With LAK, we obtain for HfCrNbN3 in I4mm a density of states within about 0.2 eV of the Fermi energy of 0.327 states/eV per atom, a spin polarization P close to the Fermi level of 0.92 % and a max. atomic spin moment m<sub>s</sub> of 2.971 μ_B.

Calculations on CaF2 in Fm-3m with PBE0@PBE yield a calculated band gap of 10.30 eV. Measurements on CaF2 (Fm-3m) find a band gap of 12.0 eV (298 K).